rev-vdW-DF2 predicts that HNMe2 adsorbed on bare TiN(111), ending in Ti (molecular adsorption, coverage 1.08 nm⁻²) (remark: at best metastable, as a reacted form is lower in r2SCAN+rVV10) has a closest bonding distance of adsorbate N to surface Ti of 2.30 angstrom.